Calculated properties

## GeS<sub>2</sub> (#122), Si incorporated on the Ge sublattice, 1 in 16
r2SCAN meta-GGA results
unit-cell edge length a: 5.673 angstrom
lattice constant c: 8.992 angstrom
average nearest-neighbor distance at the 4-coordinate dopant site: 2.137 angstrom
relative change in mean atomic volume: -0.496 %

## ZrTi3Se12 (Cm)
HSE06+D3 results
ρ: 5.507 g/cm3
mean nearest-neighbor separation: 2.455 angstrom
unit-cell edge length a: 10.61 angstrom
length of lattice vector b: 7.178 angstrom
lattice constant c: 10.22 angstrom
conventional unit cell angle β: 113.6 °

## CsRb<sub>4</sub>F<sub>5</sub> (#12), neutral F vacancy (next to 1 Cs and 5 Rb), 30-atom cell
r2SCAN+D3(BJ) results
total spin magnetic moment of the cell: 1 Bohr magnetons
maximum local spin moment: 0.027 Bohr magnetons

## MgPt<sub>8</sub> (#139), (110) facet, 17.6 Å film
HISS results
electron work function: 5.61 eV

## SSeTe₂Zn₄ (I4̄)
PET-MAD-S 1.6+D3(BJ) (machine-learned potential) results
bulk modulus B<sub>0</sub>: 58 GPa

## Al<sub>5</sub>As<sub>2</sub>Sb<sub>3</sub> (#8)
r2SCAN meta-GGA results
remark: doubtful
direction-averaged hole mass m<sub>h</sub> (harmonic mean): 0.233 m0

## Ti<sub>2</sub>GeN (#166), neutral Ge vacancy, 28-atom cell, from the pure elements
optB88-vdW results
remark: doubtful: it includes the strain energy of another functional's geometry
formation energy E<sub>f</sub>: 0.99 eV

## Ag<sub>2</sub>CuAl<sub>4</sub> (#44), neutral Al vacancy (next to 2 Ag and 10 Al), 35-atom cell
rev-vdW-DF2 results
DOS near E<sub>F</sub> (about ±0.4 eV): 0.333 states/eV per atom